hexagonal silicon carbide (P6_3mc), double-layer Shockley stacking fault (6,2) on the (0001) basal plane, 4H stacking, Zhdanov sequence taken in the direction of the Si face, biaxially stretched by 2% in the plane, periodic fault separation of 50 Å by HSE06 on r2SCAN geometries (remark: not checked against measurements) => computed band gap narrowing 0.678 eV, valence band edge relative to the perfect crystal's 0.013 eV, conduction band edge relative to the perfect crystal's -0.665 eV, computed band gap without the fault 3.056 eV
cubic zinc sulfide (F-43m), shifted (110) APB, laterally translated relative to the ideal structure, repeat distance of 31 Å by TASK on r2SCAN geometries (remark: not checked against measurements; a shift away from the gap comes only from the repetition) => computed band gap narrowing 0.076 eV, valence band edge relative to the perfect crystal's 0.103 eV, conduction band edge relative to the perfect crystal's 0.027 eV
cubic gallium arsenide (F-43m), (110) antiphase boundary, periodic faults 31 Å apart, after lateral sliding from ideal registry, at +3% strain along the plane normal, accounting for work done against the constant tensile load by r2SCAN meta-GGA (remark: not checked against measurements) => computed band gap narrowing 0.225 eV, valence band edge relative to the perfect crystal's 0.163 eV, conduction band edge relative to the perfect crystal's -0.062 eV